Simulation summary

According to transition-state theory on HSE06-D3(BJ)//r2SCAN+rVV10, the reaction [C2H3O2]* + MoOCl4 → Cl* + [C2H3O2]MoOCl3 at a full inhibitor layer of acetic acid (bound by AcOH + OH* → C2H3O2* + H2O; 3.4 per nm²), less one molecule per cell, on amorphous SiO2 with 4.1 OH per 100 Å² of surface (cell footprint 1.45 nm², gas pressure set to 10 Pa) (remark: not checked against measurements; from a constrained structure, not a true saddle; one patch of a glass that a learned potential made; the slab has a lower form; with estimated vibrations) has a decadic logarithm of the rate coefficient in s⁻¹ for reaction out of the adsorbed state at 400 °C of -2.3.
At the transition-state theory on HSE06-D3(BJ)//r2SCAN+rVV10 level, the reaction O-H* + HfCp2Me2 → O-Hf(C5H5)Me2* + CpH (HfCp2Me2 = bis(cyclopentadienyl)dimethylhafnium) at a full inhibitor layer of butanethiol (bound by BuSH + OH* → C4H9S* + H2O; 3.3 per nm²) on amorphous HfO2 with 6.7 OH per 100 Å² of surface (cell footprint 1.19 nm², gas pressure set to 10 Pa) (remark: not checked against measurements; a surface atom is drawn up, over an unknown barrier; an unconfirmed saddle; one patch of a glass that a learned potential made; with estimated vibrations) shows a decadic logarithm of the rate coefficient in s⁻¹ for reaction out of the adsorbed state at 250 °C of -15.9.
At the transition-state theory on ωB97M-V//r2SCAN+rVV10 level, the reaction [C5H7O2]* + MoO2Cl2 → Cl* + [C5H7O2]MoO2Cl at a full inhibitor layer of acetylacetone (enol) (bound by Hacac + NH2* → C5H7O2* + NH3; 3.4 per nm²), less one molecule per cell, on amorphous Si3N4, surface groups: 4.3 NH2/nm² + 4.3 NH/nm² (cell footprint 1.16 nm², gas pressure set to 10 Pa) (remark: not checked against measurements; its edge-sharing tetrahedra may be unusually reactive; one patch of a glass that a learned potential made; the slab has a lower form; with estimated vibrations) shows a decadic logarithm of the rate coefficient in s⁻¹ for reaction out of the adsorbed state at 400 °C of -7.5.
At the transition-state theory on optB88-vdW//r2SCAN+rVV10 level, the reaction [C6H4N3]* + Ru(tmm)(CO)3 → [C6H4N3]Ru(tmm)(CO)2* + CO (Ru(tmm)(CO)3 = tricarbonyl(trimethylenemethane)ruthenium) at a full inhibitor layer of benzotriazole (bound by benzotriazole → C6H4N3* + ½ H2; 5.0 per nm²), less one molecule per cell, on pristine TiN(100) (cell footprint 1.78 nm², gas pressure set to 10 Pa) (remark: not checked against measurements; from a constrained structure, not a true saddle; with estimated vibrations) shows a decadic logarithm of the rate coefficient in s⁻¹ for reaction out of the adsorbed state at 250 °C of -37.7.
At the transition-state theory on rev-vdW-DF2//r2SCAN+rVV10 level, the reaction [S]* + Hf(OtBu)4 → OtBu* + [S]Hf(OtBu)3* (Hf(OtBu)4 = tetrakis(tert-butoxo)hafnium) at a full inhibitor layer of butanethiol (bound by BuSH → C4H9* + S* + ½ H2; 2.7 per nm²), less one molecule per cell, on bare (110) face of tungsten (cell footprint 1.48 nm², gas pressure set to 10 Pa) (remark: not checked against measurements; from a constrained structure, not a true saddle; with estimated vibrations) shows a decadic logarithm of the rate coefficient in s⁻¹ for reaction out of the adsorbed state at 250 °C of -2.1.
According to transition-state theory on ωB97M-V//r2SCAN+rVV10, the reaction phenol → OPh* + H* (by O-H scission) on amorphous Al2O3 with 7.2 OH per nm² (1.11 nm² cell, gas at 10 Pa) (remark: r2SCAN+rVV10 missed its lab check on sticking probabilities; a lower path may exist; includes a surface proton's move; one patch of a glass that a learned potential made; the slab has a lower form; with estimated vibrations) has a decadic logarithm of the rate coefficient in s⁻¹ for reaction out of the adsorbed state at 250 °C of 5.1.
At the transition-state theory on rev-vdW-DF2//r2SCAN+rVV10 level, the reaction [C2H5S]* + Ru(EtCp)2 → EtCp* + [C2H5S]Ru(EtCp) (Ru(EtCp)2 = bis(ethylcyclopentadienyl)ruthenium) at a full inhibitor layer of ethanethiol (bound by EtSH → C2H5S* + ½ H2; 6.3 per nm²), less one molecule per cell, on bare (0001) face of ruthenium (cell footprint 1.57 nm², gas pressure set to 10 Pa) (remark: not checked against measurements; from a constrained structure, not a true saddle; with estimated vibrations) shows a decadic logarithm of the rate coefficient in s⁻¹ for reaction out of the adsorbed state at 250 °C of -36.1.
At the transition-state theory on optB88-vdW//r2SCAN+rVV10 level, the reaction [C5H14NSi]* + Hf(NMe2)4 → NMe2* + [C5H14NSi]Hf(NMe2)3* (Hf(NMe2)4 = tetrakis(dimethylamido)hafnium) at a full inhibitor layer of (dimethylamino)trimethylsilane (bound by SiMe3(NMe2) → SiC5H14N* + ½ H2; 2.0 per nm²) on bare Co(0001) (1.47 nm² cell, gas at 10 Pa) (remark: not checked against measurements; a structure isn't fully relaxed; from a constrained structure, not a true saddle; with estimated vibrations) shows a decadic logarithm of the rate coefficient in s⁻¹ for reaction out of the adsorbed state at 250 °C of -12.5.
At the transition-state theory on rev-vdW-DF2//r2SCAN+rVV10 level, the reaction Ru(tmm)(CO)3 → C7H5O3Ru* + H* (by C-H scission; Ru(tmm)(CO)3 = tricarbonyl(trimethylenemethane)ruthenium) at a full inhibitor layer of butylphosphonic acid (bound by BuPO3H2 → PC4H10O3* + ½ H2; 5.9 per nm²) on bare (110) face of molybdenum (cell footprint 1.54 nm², gas pressure set to 10 Pa) (remark: not checked against measurements; from a constrained structure, not a true saddle; with estimated vibrations) shows a decadic logarithm of the rate coefficient in s⁻¹ for reaction out of the adsorbed state at 250 °C of -86.3.
At the transition-state theory on ωB97M-V//r2SCAN+rVV10 level, the reaction O-H* + HfCp(OMe)3 → O-Hf(OMe)3* + CpH (HfCp(OMe)3 = (cyclopentadienyl)trimethoxohafnium) on amorphous TiO2 with 4.1 OH per 100 Å² of surface (cell footprint 1.46 nm², gas pressure set to 10 Pa) (remark: r2SCAN+rVV10 missed its lab check on sticking probabilities; a higher saddle may lie on the way; one patch of a glass that a learned potential made; with estimated vibrations) shows a decadic logarithm of the rate coefficient in s⁻¹ for reaction out of the adsorbed state at 250 °C of 1.2.
According to transition-state theory on optB88-vdW//r2SCAN+rVV10, the reaction [C4H9O3P]H* + Ru(EtCp)2 → [C4H9O3P]Ru(EtCp)* + EtCpH (Ru(EtCp)2 = bis(ethylcyclopentadienyl)ruthenium) at a full inhibitor layer of butylphosphonic acid (bound by BuPO3H2 + OH* → PC4H10O3* + H2O; 1.4 per nm²) on amorphous WO3 with 4.1 OH per nm² (a model of tungsten's native oxide) (1.46 nm² cell, gas at 10 Pa) (remark: not checked against measurements; its electronic state is in doubt; may be too low, as electrons probably enter the slab's coarsely sampled conduction band; one patch of a glass that a learned potential made; with estimated vibrations) has a decadic logarithm of the rate coefficient in s⁻¹ for reaction out of the adsorbed state at 250 °C of -9.5.
According to transition-state theory on rev-vdW-DF2//r2SCAN+rVV10, the reaction [C6H6N]* + MoCl5 → Cl* + [C6H6N]MoCl4 at a full inhibitor layer of aniline (bound by aniline + OH* → C6H6N* + H2O; 2.7 per nm²) on amorphous MoO3 surface bearing 4.1 OH groups per square nanometer, a model of the native oxide on Mo metal (cell footprint 1.46 nm², gas pressure set to 10 Pa) (remark: not checked against measurements; from a constrained structure, not a true saddle; one patch of a glass that a learned potential made; with estimated vibrations) has a decadic logarithm of the rate coefficient in s⁻¹ for reaction out of the adsorbed state at 400 °C of 2.4.